Calculated properties

| compound | symmetry | case | method | computed band gap [eV] |
|---|---|---|---|---|
| (10-10) hR24-WB3 surface | - | film thickness 4.5 Å | r2SCAN+SOC | 0.00 |
| osmium ruthenium phosphide (OsRuP4) | P2/m, no. 10 | (1 1 0) surface plane, film thickness 7.5 Å | HSE06 | 0.00 |